First-principles data

compound, symmetry, functional, result
Zn7Sr2Si, P-4m2, r²SCAN, "plasma energy ħω_p 5.37 eV; root-mean-square Fermi velocity 7.12 ×10⁵ m/s; resistivity–mean free path product (ρλ) 12.7 ×10⁻¹⁶ Ω m²; ω_p,min 3.82 eV; largest principal plasma frequency 6.00 eV; electrical resistivity times electron mean free path (ρ·λ) for transport along the best axis 10.2 ×10⁻¹⁶ Ω m²"
Pd7In5, C2/m, r²SCAN, Re(ε) at 633 nm -7.8; imaginary permittivity ε″ at 633 nm 9.8